Calculated properties

formula  case  theory  remark  E_‡ relative to the neutral passivated site and a separate hole at the Si VBM [eV]  final-state total energy relative to the neutral passivated site plus a hole at the Si valence-band top [eV]
Si$_4$O$_5$N$_2$ on (001) silicon  Si dangling bond (backed by three Si, a model of the Pb1 centre) near the interface, 1.0 Å into the Si from interface 2, total charge +1, reaction: Si-H → H in one of that atom's back bonds  HISS  one path at one site in one model; the bonds that change differ from those named; the same calculation in HSE06 missed its lab check  1.80  1.29